Computed values

compound	space group	system	method	remark	result
Ge1 Mg4 O3 S2	Cm	-	DFT (PBEsol)	-	calculated direct band gap 1.966 eV
Co2Al3Si	Pn-3m	-	DFT (PBEsol)	-	polycrystalline longitudinal elastic wave velocity v_l 6.913 km s⁻¹; S-wave velocity of the polycrystalline material 3.510 km s⁻¹; Debye temperature from elastic constants 485.3 K
1T-titanium disulfide	-	+2% uniaxial strain along [11-20]	GFN1-xTB (tight binding)	doubtful: it relaxed to a cell whose proportions differ from the given one's by over 8%; without LO-TO splitting	highest Γ-point phonon frequency 309 1/cm
potassium hexafluoroniobate	Fm-3m	-	HSE06 hybrid DFT	-	calculated direct band gap 7.846 eV
Cu1 Pd1	P-6m2	-	r2SCAN meta-GGA	-	density of electronic states g(E) within roughly 0.2 eV on either side of the Fermi level 0.457 states/eV per atom; Fermi-surface average of v_F 6.548 10⁵ m/s; ħω_p (directional average) 6.600 eV; in-plane Drude plasma frequency 6.914 eV; intraband plasma frequency ω_p (E ∥ c) 5.921 eV; orientation-averaged ρλ product 8.325 10⁻¹⁶ Ω m²
Al1 Mg2 Sn1	I4/mmm	-	r2SCAN meta-GGA	-	V/N 20.9 Å³ per atom
Be4 O1 Te3	P-43m	-	DFT-LDA	-	V/N 16.9 Å³ per atom
CdInAlSe3Te	P1	-	DFT (PBEsol)	-	conduction-band effective mass 0.13 m_0